[rev-vdW-DF2] the reaction Mo(C6H6)2(g) + 4 SiHCl3(g) → MoSi2(s) + 2 C6H6(g) + 2 SiCl4(g) + 4 HCl(g) (remark: this method missed its lab check, putting depositions too far uphill): electronic reaction energy ΔEr = 0.05 eV, thermodynamic driving force as ΔG of reaction at 200 °C, each gas at 1 bar = -1.75 eV, thermodynamic driving force as ΔG of reaction at 300 °C, each gas at 1 bar = -2.11 eV, thermodynamic driving force as ΔG of reaction at 400 °C, each gas at 1 bar = -2.47 eV
[HSE06 (partly with r2SCAN force constants) + T-matrix and Boltzmann transport] wurtzite GaN [P63mc], interstitial F, charge -1, no free-carrier scattering, 1e20 defects/cm³ (remark: the same calculation in r2SCAN missed its lab check on dopants that give free carriers; the defect's scattering is probably a little low): 300 K lattice thermal conductivity k⊥c = 169 W/m-K, κL ∥ c at 300 K = 162 W/m-K
[LAK on r2SCAN geometries] amorphous In-Ga-Zn oxide (In:Ga:Zn = 1:1:2), O atom (bonded to 1 In and 2 Zn; 3.06 Å from the defect) at an O vacancy holding two H (charge +2; as one H on metal and a hydroxyl; the missing O was bonded to 1 In and 3 Zn; nearest metals Zn at 2.0 Å, Zn at 2.0 Å, In at 2.1 Å, Zn at 2.4 Å and Zn at 3.6 Å) (remark: such values missed their lab check; a learned potential made the glass): electric quadrupole coupling constant C_Q of the O-17 nucleus = 4.41 MHz
[CCSD(T)//ωB97X-D3(BJ)] gaseous HfBr, name: hafnium monobromide (remark: not checked against measurements): EA (vertical) = 0.49 eV, EA_adiab = 0.59 eV, anion vertical detachment energy = 0.68 eV
[HSE06-D3(BJ)//r2SCAN+rVV10] α-cristobalite SiO2(101) with a single-silanol surface concentration of 4.9 × 10¹⁴ cm⁻², reaction O-H* + SiH2(NEt2)2 → O-SiH(NEt2)2* + H2 (first ligand exchange), cell area 1.63 nm² (remark: r2SCAN+rVV10 missed its lab check on barriers): forward barrier from the adsorbed state = 1.47 eV, ΔE‡ relative to separated reactants = 0.40 eV, transition-state energy relative to the adsorbed products = 2.21 eV, overall energy barrier including desorption (largest rise from any state to a subsequent one) = 1.47 eV
[scalar-relativistic MP2] molybdenum–lanthanum neutral-atom pair in isolation, collision: head-on, energy: CM frame, electronic state: lowest found (remark: not checked against measurements; less sure, as one determinant describes the pair poorly): apsis of the collision at 300 eV = 0.968 Å
[rev-vdW-DF2 with HSE06 band edges] 2H-MoSe2, sodium-for-molybdenum substitution, Δμi = 0 for all elements, relative to the elemental phases (remark: not checked against measurements): E_form (EF at midgap) = 4.35 eV, thermodynamically stable charge state at EF = E_VBM + Eg/2 = -1 e
[r2SCAN+rVV10] HfO2 with the monoclinic P21/c structure, Sc acceptors on 6.25% of the cation sublattice, O-site vacancies (1.56%) providing charge compensation, in-plane lattice fixed to the polar phase's (111) plane at -2% biaxial strain, most stable orientation of this phase, one Hf30Sc2O63 special quasirandom structure (remark: the monoclinic phase is strongly distorted): V per cation = 34.06 Å³, mean of the two in-plane normal stresses (positive in tension) = -3.0 GPa
[detailed balance with unit sticking on r2SCAN+rVV10//rev-vdW-DF2] Al(CH3CH(CH2)CH3)Cl2 adsorbed on Al-terminated Al3Ti(110) (remark: the same calculation in rev-vdW-DF2 missed its lab check on binding energies): log10 k_des (s⁻¹) at 200 °C = -2.6, log10 k_des (s⁻¹) at 300 °C = 0.9, log10 k_des (s⁻¹) at 400 °C = 3.4
[r2SCAN+rVV10] bare MgO(100) slab, etch step NF3(g) → F (on 1 Mg) + NF2 (on 3 Mg and 1 O) (NF3 breaking its N-F bond), cell area 1.41 nm² (remark: not checked against measurements): initial-state adsorption energy Ead (negative for binding) = -0.34 eV, reaction energy from separated reactants to product = -0.87 eV
[r2SCAN on r2SCAN+rVV10 geometries] clean (10-10) surface of AlN, surface N atom (bonded to 2 Al, and to C of the adsorbate; 0.1 Å above the adsorbate-free surface's top heavy atom) beside reacted CF2 (split into CF (on Al and N) and F (on Al)), surface coverage 1.08 nm⁻² (remark: other products may be lower): ground-state Bader charge of N = -1.83 e, final-state Bader charge of N, including the core-hole charge = -1.47 e
[DFT-r2SCAN] Pd2Si [P-62m], fluorine trapped by the palladium vacancy, lowest in energy of the symmetry-distinct Pd sites, F–Si coordination number 1: d_min(F-Si) = 1.69 Å, F–vacancy distance (vacancy on the nearest ideal Pd site) = 1.10 Å
[r2SCAN ΔSCF on r2SCAN+rVV10 geometries] clean (110) surface of RuAl, F atom (in F3S; bonded to S; one of 3 alike) of reacted SF6 (split into F3S (on Ru), 2 × F (on Al and Ru) and F (on Al)), surface coverage 1.00 nm⁻² (remark: its lab check passed, but had no case like this; other products may be lower): F 1s binding energy (referenced to the Fermi level, calibrated to one measured line) = 685.96 eV
[DFT-r2SCAN] amorphous InGaZnO4 (a-InGaZnO4), Zn atom (bonded to 4 O; 3.76 Å from the defect) at interstitial H (charge -1; as a hydroxyl; nearest metals Zn at 2.3 Å, In at 2.4 Å, Zn at 2.4 Å, Zn at 2.5 Å and Zn at 2.8 Å) (remark: such values missed their lab check; a learned potential made the glass; it may ionize in a larger cell; metals trap two of the electrons, and in HSE06 such forms are almost never as stable as charge +1; includes a lasting rearrangement of the glass; the sign means little, as η is near 1): nuclear quadrupole coupling constant C_Q of ⁶⁷Zn = 25.1 MHz, quadrupolar asymmetry parameter ηQ = 0.99
[ωB97X-D3(BJ)] gaseous LaCl3(NH3)⁻, doublet, anion of: amminetrichlorolanthanum: ammine ligand spin population (Hirshfeld) = 0.08
[r2SCAN on r2SCAN+rVV10 geometries] non-crystalline Si2N2O, one He atom, bottleneck of one cell, ring = 7 Si + 6 N + 1 O, d(bottleneck center–nearest atom) = 1.91 Å in the unperturbed host, guest–host d_min = 2.04 Å for He···O (remark: not checked against measurements; a learned potential made the glass): activation energy of permeability (peak of the lowest-barrier path across the glass, gas-phase reference) = 0.98 eV, activation energy for diffusion, from the most stable site to the top of the easiest path through the glass = 0.85 eV